DFT results

compound; system; method; remark; result
alpha-gallium(III) nitride; complex of a substitutional S impurity at the N site and a substitutional Mn impurity at the Ga site, charge 0, spin 5/2, about Cs symmetry, nucleus: Ga with 4 N at 1.91 to 1.96 Å, 3.22 Å from the atom with the most spin, mean of 2 alike; HSE06; -; "CQ(⁶⁹Ga) -9.87 MHz; electric field gradient asymmetry parameter 0.67; spin density integrated over the atom's Voronoi cell 0.008 electrons; s-orbital spin population in the atom's PAW sphere 0.003 electrons; p-orbital spin population in the atom's PAW sphere 0.003 electrons; Nd↑ − Nd↓ in the atom's PAW sphere 0.002 electrons"
beta-gallia; complex of an O self-interstitial and a substitutional Zr impurity at the Ga site, charge 0, spin 1/2, on the Ga site with 6 O at a mean 2.00 Å, about C1 symmetry, nucleus: Ga with 4 O at 1.83 to 1.89 Å, 2.38 Å from the atom with the most spin; DD-PBE0 on HSE06 geometries; this charge is never the stable one; "CQ(⁶⁹Ga) 27.4 MHz; spin density integrated over the atom's Voronoi cell -0.006 electrons"